Calculated properties

With r2SCAN+rVV10, we obtain for Sc$_{5}$SbTe$_{4}$ (#87) an enthalpy of formation of -1.28 eV atom⁻¹. Calculations on ordered Hf$_{0.5}$Ti$_{0.5}$Mn (#123) with DFT-r2SCAN yield a saturation magnetic polarisation J$_{s}$ of 0.64 T and a degree of spin polarisation at the Fermi energy of -56 %.